Computed values

Re₇Si₆U₄ (space group Im3̄m) by DFT (r2SCAN) -> unscreened plasma energy of free electrons 2.33 eV, lowest plasmon 19.27 eV, sunlight absorbed by an opaque piece 42 %, daylight through a 10 nm film 14 %, mean interband ε2 from 800 to 2500 nm 37
HgBi2 (space group C2/c) by r2SCAN+rVV10 -> unscreened plasma energy of free electrons 8.40 eV, least unscreened plasma energy over polarisations 8.07 eV, lowest plasmon 11.53 eV, plasmonic quality −ε1/ε2 at 633 nm 2.5, sunlight absorbed by an opaque piece 14 %, daylight through a 10 nm film 30 %
SrTe₄Zr (space group Cmcm) by r2SCAN+rVV10 -> unscreened plasma energy of free electrons 2.56 eV, least unscreened plasma energy over polarisations 0.98 eV, lowest plasmon 15.26 eV, sunlight absorbed by an opaque piece 58 %, daylight through a 10 nm film 38 %, width of hyperbolic range 0.25 eV
Au7As (space group Fm-3m) by DFT (r2SCAN) -> unscreened plasma energy of free electrons 5.89 eV, plasmonic quality −ε1/ε2 at 633 nm 0.85, sunlight absorbed by an opaque piece 29 %, daylight through a 10 nm film 26 %, mean interband ε2 from 800 to 2500 nm 51
Ge₃La₂Ni₄Sb (space group P4̄m2) by DFT (r2SCAN) -> unscreened plasma energy of free electrons 4.09 eV, least unscreened plasma energy over polarisations 3.01 eV, lowest plasmon 14.98 eV, sunlight absorbed by an opaque piece 46 %, daylight through a 10 nm film 34 %, width of hyperbolic range 0.00 eV
CaLaSn₂ (space group Amm2) by DFT (r2SCAN) -> unscreened plasma energy of free electrons 2.48 eV, least unscreened plasma energy over polarisations 1.53 eV, lowest plasmon 12.41 eV, sunlight absorbed by an opaque piece 54 %, daylight through a 10 nm film 31 %, width of hyperbolic range 0.00 eV
Ba₃Bi₂In₉ (space group Immm) by DFT (r2SCAN) -> unscreened plasma energy of free electrons 3.95 eV, least unscreened plasma energy over polarisations 2.93 eV, lowest plasmon 10.44 eV, plasmonic quality −ε1/ε2 at 633 nm 0.25, sunlight absorbed by an opaque piece 36 %, daylight through a 10 nm film 22 %
Ag₂In₂La₃ (space group C2/m) by DFT (r2SCAN) -> unscreened plasma energy of free electrons 2.22 eV, least unscreened plasma energy over polarisations 1.88 eV, lowest plasmon 11.03 eV, plasmonic quality −ε1/ε2 at 633 nm 0.34, sunlight absorbed by an opaque piece 43 %, daylight through a 10 nm film 34 %
BaPd₃Te₂ (space group C2/m) by DFT (r2SCAN) -> unscreened plasma energy of free electrons 2.83 eV, least unscreened plasma energy over polarisations 1.93 eV, lowest plasmon 11.69 eV, sunlight absorbed by an opaque piece 59 %, daylight through a 10 nm film 45 %, width of hyperbolic range 0.00 eV
AgPd₅Si (space group P4/mmm) by DFT (r2SCAN) -> unscreened plasma energy of free electrons 5.36 eV, least unscreened plasma energy over polarisations 4.67 eV, plasmonic quality −ε1/ε2 at 633 nm 0.31, sunlight absorbed by an opaque piece 37 %, daylight through a 10 nm film 27 %, width of hyperbolic range 0.00 eV
Ba4Pd3Ge (space group Pmm2) by DFT (r2SCAN) -> unscreened plasma energy of free electrons 2.08 eV, least unscreened plasma energy over polarisations 1.14 eV, lowest plasmon 6.51 eV, sunlight absorbed by an opaque piece 55 %, daylight through a 10 nm film 34 %, width of hyperbolic range 0.00 eV
cubic Laves phase YCo2 (space group Fd-3m) by DFT (r2SCAN) -> unscreened plasma energy of free electrons 3.12 eV, lowest plasmon 14.07 eV, plasmonic quality −ε1/ε2 at 633 nm 0.00, sunlight absorbed by an opaque piece 40 %, daylight through a 10 nm film 17 %, mean interband ε2 from 800 to 2500 nm 40